Within DFT-r2SCAN, Sc2CoNiAl4 (Amm2) is found to have an interband ε2 at 3 eV of 11 and an interband ε2 at 5 eV of 9.8.
K2SnSbH (P2_1/m) was studied in DFT-r2SCAN, where its r2SCAN band gap without spin-orbit coupling equals 0.74 eV.
Within r2SCAN+SOC, AcCdSbO (P4/nmm) is found to have a valence-band spin-splitting energy of 0.00 meV, a VB spin-splitting coefficient α of 0.00 eV Å, a magnitude of the conduction-band spin splitting of 0.00 meV and a spin-splitting strength α in the conduction band of 0.00 eV Å.
Within r2SCAN+rVV10 shifted to the HSE06 gap, Rb4Ag2SbP (Amm2) is found to have a refractive index along the a axis at 589 nm of 3.24, an index of refraction along b at a wavelength of 589 nm of 2.63 and a RI at 589 nm (along c) of 3.25.